Simulation summary

According to HISS, chalcopyrite CuAlS2 in I-42d (+1.5% (110) biaxial strain) has a lowest optical phonon at the zone centre (negative if imaginary) of 81.66 cm⁻¹.
According to MACE-MPA-0 (machine-learned potential), ilmenite-type CaSnO3 ([11-20] axis strained uniaxially by -3%) has a lowest optical phonon at the zone centre (negative if imaginary) of 143.0 cm⁻¹.